At the DFT-r2SCAN level, the (100) surface of Nb4CN2 (I4/mmm) (11.1 Å film) shows a calculated energy band gap of 0.00 eV.